Compound	Symmetry	Case	Functional	Result
MgCu₂I₄	#121	-	r2SCAN+rVV10	V/N 31.6 Å3/atom
BiMgK	#194	-	DFT (r2SCAN)	K_0 20 GPa
Li2Ba2AgAsTe2	P63/mmc	-	DD-RSH-CAM with spin-orbit coupling	calculated excess of the smallest direct bandgap over the fundamental bandgap at the DD-RSH-CAM level 0.05 eV
Zn23Be2S24	P1	(01-1) surface	DFT (r2SCAN)	surface energy per unit area 0.51 J m-2